formula; space group; system; functional; remark; ²⁷Al quadrupolar coupling constant [MHz]; spin-up minus spin-down electron count in the atom's Voronoi cell [electrons]
wurtzite AlN; P63mc; C on N's site next to Ge on Al's site, charge -1, spin 1/2, about Cs symmetry, nucleus: Al with 4 N at 1.86 to 1.92 Å, 3.15 Å from the atom with the most spin; PBEsol on HSE06 geometries; this charge is never the stable one; 4.42; 0.013
θ-Al2O3; C2/m; F on O's site next to Hf on Al's site, charge -1, spin 1/2, on the O site with 3 Al at a mean 1.83 Å and the Al site with 6 O at a mean 1.93 Å, about C1 symmetry, nucleus: Al with 6 O at 1.85 to 1.98 Å, 3.15 Å from the atom with the most spin; DD-PBE0 on HSE06 geometries; -; -1.75; 0.005